tetragonal AsSnTi [P4/nmm, No. 129] was studied in r2SCAN, where its per-atom electron population of the occupied Ti(3d) states equals 2.9, its occupied Ti 3d band center relative to the Fermi level equals -2.39 eV, its per-atom electron population of the occupied Sn(5s) states equals 1.6, its occupied Sn 5s band center relative to the Fermi level equals -6.85 eV, its per-atom electron population of the occupied Sn(5p) states equals 2.4 and its per-atom electron population of the occupied As(4s) states equals 1.6. Within r2SCAN, rhombohedral Mo3N2 [R-3c, No. 167] is found to have a CIELAB lightness of 80, a CIELAB red-green coordinate a* of -1, a CIELAB b* of 3 and a metric chroma C*_ab of 3. Within r2SCAN, KZnP3O9 [R3] is found to have a d_NN(P–O) of 1.49 Å, a d_NN(Zn–O) of 2.08 Å and a d_NN(K–O) of 2.76 Å. Within r²SCAN+U, Cu2FeF6 [P21/c] is found to have an electron effective mass along [010] of 19 m_e and an electron effective mass m* along a direction tilted 22° from the reciprocal axis a* of 36 m_e. Within r2SCAN, BaMg2PtSi [I4mm] is found to have a Re ε_r at 633 nm wavelength of -1.7 and an imaginary permittivity ε″ at 633 nm of 19. Within r2SCAN, orthorhombic Ga4MgRh [Pmma, No. 51] is found to have a volume-specific absorption cross-section σ_abs/V of a small sphere in H₂O (400–700 nm) of 9.4 μm²/μm³ and a volume-specific absorption cross-section σ_abs/V of a small sphere in H₂O (700–1350 nm) of 3.6 μm²/μm³. Within r2SCAN, rhombohedral O12P3TiV [R3c, No. 161] is found to have a mean atomic volume of 13 Å³ per atom. Within r²SCAN shifted to the HSE06 gap, monoclinic Al6La4O15 [C2/c, No. 15] is found to have a threshold energy for direct absorption of 1 per micrometer of 6.37 eV, a theoretical excess of the optical onset over the energy gap of 0.23 eV, a threshold energy for direct absorption of 10 per micrometer of 6.68 eV, an optical absorption coefficient for vertical transitions at a wavelength of 589 nm of 0.00 per μm and a maximum theoretical PV efficiency for a 0.5-micrometer-thick absorber (direct absorption only) of 0.0 %. NiRhPt2 [I4/mmm] was studied in r2SCAN, where its net magnetization equals 0.52 T and its electron spin polarisation at ε_F equals -15 %. Within r2SCAN, monoclinic Bi2Ca8Rh [C2/m, No. 12] is found to have a Rh-site V_zz of -1.25 ×10²¹ V/m², a rhodium electric field gradient (EFG) asymmetry parameter of 0.03, a Bi-site V_zz of 11.4 ×10²¹ V/m², a bismuth electric field gradient (EFG) asymmetry parameter of 0.06, a Bi NQCC (absolute value) of 116 MHz and a highest zero-field quadrupole resonance frequency of the Bi nuclei of 19.4 MHz. orthorhombic AcAsO2Zr [Cmcm, No. 63] was studied in r2SCAN, where its stiffness coefficient c44 equals 59.5 GPa, its stiffness coefficient c55 equals 94.1 GPa and its stiffness coefficient c66 equals 62.8 GPa. Within r2SCAN, YMg2Cu4 [I4/mmm] is found to have an Y-site V_zz of -1.01 ×10²¹ V/m², an yttrium electric field gradient (EFG) asymmetry parameter of 0.00, a Mg-site V_zz of 0.23 ×10²¹ V/m², a magnesium electric field gradient (EFG) asymmetry parameter of 0.00, a Mg NQCC (absolute value) of 1.11 MHz and a highest zero-field quadrupole resonance frequency of the Mg nuclei of 0.332 MHz.